Calculated properties

We ran r²SCAN on the (101̄1) face of hexagonal Fe₃VScY in P6₃mc, hexagonal and found that its surface energy is 1.80 J/m².

We ran r²SCAN on the (331) face of cubic BiNb₆Sb in F4₁32, cubic and found that its surface energy is 2.09 J/m².

When tetragonal Mo₄Te₃ in P4/nmm, tetragonal is calculated with r2SCAN+rVV10, the formation energy is 0.10 eV per atom.

We ran r²SCAN on tetragonal CoSrN in P4₂/mmc, tetragonal and found that its volume is 16.9 Å³ per atom.